DFT results

According to r²SCAN+rVV10, a-GeSiSbTe (atomic ratio Ge:Si:Sb:Te = 21:6:28:45) (remark: a learned potential made the glass) has an electronic dielectric constant of 18.9 and a static dielectric constant of 30.9.

At the r²SCAN+rVV10 level, a-Si–B–O–N (30.8 at.% Si, 6.3 at.% B, 46.5 at.% O and 16.4 at.% N) (remark: a learned potential made the glass) shows an electronic dielectric constant of 2.59 and a static dielectric constant of 4.80.

At the r²SCAN+rVV10 level, a-Zn16.5Ga16In10.8O56.7 (remark: a learned potential made the glass) shows an electronic dielectric constant of 3.99 and a static dielectric constant of 14.1.

According to r²SCAN+rVV10, amorphous Ge42Se29Te29 (remark: a learned potential made the glass) has an electronic dielectric constant of 12.2 and a static dielectric constant of 21.9.

At the r²SCAN+rVV10 level, amorphous In87W13 oxide (remark: a learned potential made the glass) shows an electronic dielectric constant of 4.46 and a static dielectric constant of 19.0.

According to r²SCAN+rVV10, a-Hf20.1Si9.9Y4.1O66 (remark: a learned potential made the glass) has an electronic dielectric constant of 3.64 and a static dielectric constant of 14.1.

At the r²SCAN+rVV10 level, a-Ta27.3Si1.4O71.2 (remark: a learned potential made the glass) shows an electronic dielectric constant of 4.15 and a static dielectric constant of 18.4.

According to r²SCAN+rVV10, non-crystalline In$_{0.59}$Ga$_{0.22}$Al$_{0.19}$O$_{1.5}$ (remark: a learned potential made the glass) has an electronic dielectric constant of 3.91 and a static dielectric constant of 12.7.

At the r²SCAN+rVV10 level, a-GeAsSeS (atomic ratio Ge:As:Se:S = 31:22:21:26) (remark: a learned potential made the glass) shows an electronic dielectric constant of 8.54 and a static dielectric constant of 12.8.

At the r²SCAN+rVV10 level, a-Si19.7Mg9.5Ti7.3O63.5 (remark: a learned potential made the glass) shows an electronic dielectric constant of 2.88 and a static dielectric constant of 8.07.

At the r²SCAN+rVV10 level, a-Si24.5Ti5.4Al4.1O66 (remark: a learned potential made the glass) shows an electronic dielectric constant of 2.48 and a static dielectric constant of 5.31.

At the r²SCAN+rVV10 level, a-AgAsS (atomic ratio Ag:As:S = 5:37:58) (remark: a learned potential made the glass) shows an electronic dielectric constant of 7.55 and a static dielectric constant of 12.5.